compound  space group  functional  mean electron effective mass [electron masses]
tetragonal In2Te5  I4/m  DFT (PBEsol)  0.30